First-principles data

Within DFT-PBE, titanium nitride fluoride [No. 216] (constrained to the HfNF lattice) (remark: without LO-TO splitting) is found to have a maximum zone-center phonon frequency (no LO-TO splitting) of 405 1/cm.
Within PBE+D3(BJ), HgClI [No. 115] (remark: without LO-TO splitting) is found to have a maximum zone-center phonon frequency (no LO-TO splitting) of 210 1/cm.